SevenNet-0 (machine-learned potential) gives O3-LiNiO2 (+3.6% (0001) biaxial strain) an E(ε) − E(0) of 16.30 meV per atom and a half-trace of the in-plane stress tensor (compression negative) of 8.278 GPa. LDA predicts that WN (P6_3/mmc) (-3% (0001) biaxial strain) has a DOS within ~0.2 eV of E_F of 0.331 states/eV per atom. GGA-PBEsol predicts that cubic antiperovskite Na3OCl ((111) biaxial strain, ε_∥ = +2%, ε_⊥ = 0) has a lowest Γ-point phonon frequency excluding acoustic modes (imaginary reported as negative) of 57.47 cm^-1, a mean high-frequency relative permittivity of 2.937 and a directionally averaged long-wavelength refractive index of 1.714. WC predicts that Ag3In (P-3m1) (+2.4% biaxial strain in the (0001) plane) (remark: doubtful) has a mean magnitude of the group velocity on the Fermi surface of 10.96 10⁵ m/s. MACE-MPA-0 (machine-learned potential) predicts that ZnAuAlO4 (R3m) (remark: without LO-TO splitting) has an ω_max(Γ) of 530 cm^-1. PET-OMat-S (machine-learned potential) gives zinc-blende CdS (-1% (001) biaxial strain) an E(ε) − E(0) of 0.875 meV per atom and a half-trace of the in-plane stress tensor (compression negative) of -0.528 GPa. GGA-PBEsol predicts that MgCd2Te3 (P3m1) (+1% (0001) biaxial strain) has a calculated lowest direct bandgap of 0.986 eV. r²SCAN+D3(BJ) predicts that ZrSnTe4 (P-3m1) (+0.5% (0001) biaxial strain) has an out-of-plane strain normal to (0001) of -0.538 %.